Computed values

compound; symmetry; theory; result
Ba2TiPbO6; P4/mmm; MACE-MPA-0 (machine-learned potential); volume 14.8 Å³ per atom
beta-BMn; -; GGA-PBE; "density of states within about 0.2 eV of the Fermi level 0.505 states/eV per atom; spin polarisation near the Fermi level 28.19 %; largest spin moment on one atom 1.810 μB"